Computed values

| Compound | Space group | System | Functional | Remark | Result |
|---|---|---|---|---|---|
| the gas-phase dissociative ionization e⁻ + ZrF4(py) → ZrF3(py) + F⁺ + 2 e⁻ | - | py: pyridine | ωB97M-V//ωB97X-D3(BJ) | not checked against measurements | thermochemical threshold E$_{th}$(0 K) 24.05 eV |
| GaN | - | V$_{Ga}$-O$_{N}$ complex, charge +1, spin 3/2, about Cs symmetry, nucleus: N with 3 Ga at 1.93 to 1.94 Å, with the most spin, mean of 3 alike | r2SCAN on HSE06 geometries | a state with opposed spins is lower; the ground state is unsure | ¹⁴N nuclear quadrupole coupling constant 4.20 MHz; spin-up minus spin-down electron count in the atom's Voronoi cell 0.848 electrons |
| amorphous Al$_2$O$_3$ with 7.2 OH/nm² | - | bis(tert-butylimido)bis(dimethylamido)molybdenum adsorbed on a full inhibitor layer of ethanol (bound by EtOH + OH* → C2H5O* + H2O; 5.4 per nm²), less one molecule per cell,, surface cell area 1.11 nm² | r2SCAN+rVV10 | not checked against measurements; crowded by its periodic images; one patch of a glass that a learned potential made; the slab has a lower form | energy of molecular adsorption, with negative values meaning bound -1.01 eV |
| ScSi | Cmcm | V$_{Sc}$ | r2SCAN + dilute-defect thermodynamics with r2SCAN vibrations | this method missed its lab check on diffusion in compounds | log10 c$_{eq}$ (per lattice site) at 400 °C, stoichiometric composition -15.2; log₁₀ of the thermal-equilibrium defect concentration per lattice site at 400 °C for an 0.2 at.% Sc excess -28.0; log₁₀ of the thermal-equilibrium defect concentration per lattice site at 400 °C for an 0.2 at.% Si excess -6.4 |